Within PBEsol ΔSCF on r2SCAN+rVV10 geometries, a C atom (bonded to 3 H and C; one of 4 alike) of intact adsorbed Si(OEt)4 on dried non-crystalline SiO2 with strained, surface-exposed Si and free OH at an areal density of 1.4 nm⁻² (adsorbed at a surface density of 0.69 × 10¹⁴ per cm²) (remark: its lab check passed, but had no case like this; one small patch, and a learned potential made the glass; the surface is metastable, as it has a lower form; at best metastable, as a reacted form is lower) is found to have a C 1s binding energy (referenced to the vacuum level of the adsorbate-free surface, calibrated to one measured line) of 290.95 eV.

Within r2SCAN ΔSCF on r2SCAN+rVV10 geometries, a C atom (bonded to H, 2 C and Co; one of 5 alike) of intact adsorbed CoCp(CO)2 on clean monoclinic ZrO2(-111) slab (adsorbed at a surface density of 0.75 × 10¹⁴ per cm²) (remark: its lab check passed, but had no case like this; less sure, as electrons probably drifted into a level that the hole pulls down) is found to have a C 1s binding energy (referenced to the vacuum level of the adsorbate-free surface, calibrated to one measured line) of 289.59 eV.